Computed values

We ran PBEsol on Rb4AuI3 (space group Cmmm) and found that its wavenumber of the lowest-lying optical phonon at the Brillouin zone centre (negative if imaginary) is 21.28 1/cm, its average high-frequency dielectric constant is 3.062 and its directionally averaged long-wavelength refractive index is 1.750. We ran MACE-MPA-0 (machine-learned potential) on antiperovskite tetramanganese nitride (space group Pm-3m) (at p = 3 GPa) and found that its wavenumber of the lowest-lying optical phonon at the Brillouin zone centre (negative if imaginary) is 126.1 1/cm. We ran PBEsol on Rb3Ag3Sb2 (space group R-3m) (same cell size and shape as Cs3Ag3Sb2) and found that its wavenumber of the lowest-lying optical phonon at the Brillouin zone centre (negative if imaginary) is 26.73 1/cm. When SrLaAu2P2 (space group P-3m1) is calculated with WC, the wavenumber of the lowest-lying optical phonon at the Brillouin zone centre (negative if imaginary) is 71.51 1/cm. When NiCu3Al2 (space group P-3m1) is calculated with PBEsol, the wavenumber of the lowest-lying optical phonon at the Brillouin zone centre (negative if imaginary) is 72.87 1/cm. When Ti2NbSb (space group P4/mmm) is calculated with PBEsol, the wavenumber of the lowest-lying optical phonon at the Brillouin zone centre (negative if imaginary) is 141.9 1/cm, the 300 K lattice-scattering resistivity in the basal plane is 29.04 micro-ohm cm, the phonon-limited electrical resistivity ρc at 300 K is 20.90 micro-ohm cm, the electron-phonon coupling strength λ is 0.333 and the electronic MFP λe (T = 300 K) is 5.291 nm. When CuInSiSe4 (space group I-4) is calculated with PET-MAD-S 1.6 (machine-learned potential), the wavenumber of the lowest-lying optical phonon at the Brillouin zone centre (negative if imaginary) is 64.27 1/cm, the directionally averaged lattice thermal conductivity κL at 300 K is 5.024 W m-1 K-1, the κ_lat ⊥ c at 300 K is 4.534 W m-1 K-1, the lattice thermal conductivity κL along c at 300 K is 6.003 W m-1 K-1 and the κl,avg (300 K, no isotope scattering) is 5.080 W m-1 K-1. We ran PBEsol on ScRh2NiB (space group P4/mmm) (+3% biaxial strain in the (110) plane, other dimensions held) and found that its wavenumber of the lowest-lying optical phonon at the Brillouin zone centre (negative if imaginary) is 94.89 1/cm. We ran PBEsol on Au3GaAlSb5 (space group R3m) (same cell size and shape as In3GaAlSb5) and found that its wavenumber of the lowest-lying optical phonon at the Brillouin zone centre (negative if imaginary) is 15.03 1/cm. When BaTl2Se4 (space group Cccm) is calculated with r2SCAN, the wavenumber of the lowest-lying optical phonon at the Brillouin zone centre (negative if imaginary) is 28.54 1/cm. When B33 NiTi (space group Cmcm) is calculated with LDA, the wavenumber of the lowest-lying optical phonon at the Brillouin zone centre (negative if imaginary) is 156.2 1/cm. We ran PET-MAD-S 1.6 (machine-learned potential) on β-tin(IV) nitride and found that its wavenumber of the lowest-lying optical phonon at the Brillouin zone centre (negative if imaginary) is 41.80 1/cm. When SnSe2 (space group R-3m) (on the lattice of ZrSe2) is calculated with r2SCAN+rVV10, the wavenumber of the lowest-lying optical phonon at the Brillouin zone centre (negative if imaginary) is 111.1 1/cm. When LiCaN (space group P4_2/mmc) is calculated with PET-OMat-S (machine-learned potential), the wavenumber of the lowest-lying optical phonon at the Brillouin zone centre (negative if imaginary) is 173.7 1/cm, the directionally averaged lattice thermal conductivity κL at 300 K is 9.425 W m-1 K-1, the κ_lat ⊥ c at 300 K is 10.33 W m-1 K-1, the lattice thermal conductivity κL along c at 300 K is 7.623 W m-1 K-1 and the κl,avg (300 K, no isotope scattering) is 9.689 W m-1 K-1. When CaAlAsO (space group P6_3mc) is calculated with r2SCAN, the wavenumber of the lowest-lying optical phonon at the Brillouin zone centre (negative if imaginary) is 77.32 1/cm, the average high-frequency dielectric constant is 5.792 and the directionally averaged long-wavelength refractive index is 2.407. We ran HSE06 on HfSn2PtS8 (space group C2/m) (-1.5% biaxial strain in the (100) plane) and found that its wavenumber of the lowest-lying optical phonon at the Brillouin zone centre (negative if imaginary) is -33.57 1/cm.